When the (100) surface of Pt4Cu3 [I4/mmm] (5.4 Å film) is calculated with r2SCAN+SOC (remark: doubtful: it includes the strain energy of another functional's geometry), the surface energy per unit area is 1.83 J/m2.
We ran HSE06 hybrid DFT on ordered Cd0.6Zn0.4Se0.6Te0.2S0.2 [#8] and found that its mean separation ⟨d⟩ between tellurium and its 4 closest neighbors is 2.755 Å and its mean separation ⟨d⟩ between sulfur and its 4 closest neighbors is 2.458 Å.